Calculated properties

Q: What does binary-encounter-Bethe (BEB) theory on G0W0 levels//ωB97X-D3(BJ) give for gaseous GaBr3(C2H4) (name: tribromo(ethylene)gallium) (remark: this method missed its lab check)?
A: The σ_max (total electron-impact ionization) is 20.8 Å².

Task: estimate the binary-encounter-Bethe (BEB) theory on Hartree-Fock orbitals with an ωB97M-V threshold result for gaseous GaS (name: gallium monosulfide) (remark: this method missed its lab check).
Answer: σ_max (total electron-impact ionization) 7.55 Å²

Task: estimate the binary-encounter-Bethe (BEB) theory on Hartree-Fock orbitals with an ωB97M-V threshold result for gaseous GeH3(CF3) (name: (trifluoromethyl)germane) (remark: this method missed its lab check).
Answer: σ_max (total electron-impact ionization) 8.08 Å²

Q: What does binary-encounter-Bethe (BEB) theory on Hartree-Fock orbitals with an ωB97M-V threshold give for gaseous SnH2Et2 (name: diethyldihydridotin) (remark: this method missed its lab check)?
A: The σ_max (total electron-impact ionization) is 15.9 Å².

Q: What does binary-encounter-Bethe (BEB) theory on G0W0 levels//ωB97X-D3(BJ) give for gaseous PH(OH) (name: hydrido(hydroxo)phosphorus) (remark: this method missed its lab check)?
A: The σ_max (total electron-impact ionization) is 6.01 Å².

Q: What does binary-encounter-Bethe (BEB) theory on G0W0 levels//ωB97X-D3(BJ) give for gaseous AlH2(SH) (name: dihydrido(sulfanyl)aluminium) (remark: this method missed its lab check)?
A: The σ_max (total electron-impact ionization) is 8.37 Å².

Task: estimate the binary-encounter-Bethe (BEB) theory on G0W0 levels//ωB97X-D3(BJ) result for gaseous Hf(OMe)4 (name: tetramethoxohafnium) (remark: not checked against measurements).
Answer: σ_max (total electron-impact ionization) 24.3 Å² and energy of the electron-impact ionisation cross-section maximum 81 eV

Q: What does binary-encounter-Bethe (BEB) theory on G0W0 levels//ωB97X-D3(BJ) give for gaseous PtI (name: platinum monoiodide) (remark: not checked against measurements)?
A: The σ_max (total electron-impact ionization) is 13.3 Å² and the energy of the electron-impact ionisation cross-section maximum is 60 eV.

Q: What does binary-encounter-Bethe (BEB) theory on Hartree-Fock orbitals with an ωB97M-V threshold give for gaseous ClOF (name: fluorooxochlorine) (remark: this method missed its lab check)?
A: The σ_max (total electron-impact ionization) is 5.06 Å².

Q: What does binary-encounter-Bethe (BEB) theory on Hartree-Fock orbitals with an ωB97M-V threshold give for gaseous Si(tBu)F2 (name: (tert-butyl)difluorosilicon) (remark: this method missed its lab check)?
A: The σ_max (total electron-impact ionization) is 14.4 Å².

Task: estimate the binary-encounter-Bethe (BEB) theory on Hartree-Fock orbitals with an ωB97M-V threshold result for gaseous SiF3(OPh) (name: trifluoro(phenoxy)silane) (remark: this method missed its lab check).
Answer: σ_max (total electron-impact ionization) 17.2 Å²

Task: estimate the binary-encounter-Bethe (BEB) theory on Hartree-Fock orbitals with an ωB97M-V threshold result for gaseous SiH3I (name: iodosilane) (remark: this method missed its lab check).
Answer: σ_max (total electron-impact ionization) 9.89 Å²

Task: estimate the binary-encounter-Bethe (BEB) theory on Hartree-Fock orbitals with an ωB97M-V threshold result for gaseous AlMe2(SiMe3) (name: dimethyl(trimethylsilyl)aluminium) (remark: this method missed its lab check).
Answer: σ_max (total electron-impact ionization) 21.6 Å²

Task: estimate the binary-encounter-Bethe (BEB) theory on G0W0 levels//ωB97X-D3(BJ) result for gaseous [GaBr3]2 (name: gallium tribromide dimer) (remark: this method missed its lab check).
Answer: σ_max (total electron-impact ionization) 29.3 Å²

Task: estimate the binary-encounter-Bethe (BEB) theory on Hartree-Fock orbitals with an ωB97M-V threshold result for gaseous GaCl3(py) (name: trichloro(pyridine)gallium) (remark: this method missed its lab check).
Answer: σ_max (total electron-impact ionization) 22.7 Å²

Q: What does binary-encounter-Bethe (BEB) theory on G0W0 levels//ωB97X-D3(BJ) give for gaseous BiCl (name: bismuth monochloride) (remark: this method missed its lab check)?
A: The σ_max (total electron-impact ionization) is 8.92 Å².